One CH4 molecule in compacted amorphous SiO2 (bottleneck geometry for a single cell: centre to nearest atom of the empty glass 2.17 Å, ring composition 9 Si and 9 O, shortest guest–glass separation H···O 2.05 Å) was studied in r2SCAN on r2SCAN+rVV10 geometries (remark: not checked against measurements; the glass is a bond-switching model), where its bottleneck energy of the easiest permeation path through the glass, relative to the permeant in vacuum equals 2.93 eV and its percolation barrier for diffusion through the glass, measured from the deepest site equals 2.49 eV.